First-principles data

cubic TiVMoCo [F4̄3m, cubic], (110) surface, d_slab = 10.5 Å by hybrid DFT (HSE06) -> WF 4.64 eV
trigonal Mg₃Ag₂Ga₄Al₂ [P3̄m1, trigonal], (101̄0) surface, d_slab = 7.6 Å by DFT (LDA) -> WF 4.48 eV
monoclinic MgAg₈Sn₂ [C2/m, monoclinic], (110) surface, d_slab = 7.9 Å by DFT (PBEsol) -> WF 4.28 eV
cubic PdAsS [P2₁3, cubic], (001) surface, d_slab = 5.9 Å by DFT (PBEsol) -> WF 5.06 eV
Cr₅Mn, thin film exposing the (100) face, ~13 Å thick ({100} of the parent cubic lattice) by DFT (LDA) (remark: doubtful: the run may have ended in a false, metastable or unconverged electronic or spin state) -> WF 3.56 eV
tetragonal Sc₅Au₄In [P4/mmm, tetragonal], (101) surface, d_slab = 6.6 Å by r²SCAN+SOC -> WF 3.64 eV
tetragonal WMn₂Ga [P4/mmm, tetragonal], (110) surface, d_slab = 8.4 Å by DFT (PBEsol) -> WF 4.83 eV
Sr5AgO6 [C2/m], (010) surface, 15.8 Å film by DFT (r2SCAN) -> WF 1.93 eV
TaRu, thin film exposing the (010) face, about 10 Å thick, with nickel in place of the outermost ruthenium by DFT (r2SCAN) -> WF 5.03 eV
tetragonal YRuSi [P4/nmm, tetragonal], (100) surface, d_slab = 6.2 Å by hybrid DFT (HSE06) -> WF 3.78 eV
tetragonal ZrNbMn₂ [P4/mmm, tetragonal], (110) surface, d_slab = 6.5 Å by DFT (PBEsol) -> WF 4.29 eV
Pt4AuCu [P4/mmm], (110) surface, 5.9 Å film by r²SCAN+SOC -> WF 5.43 eV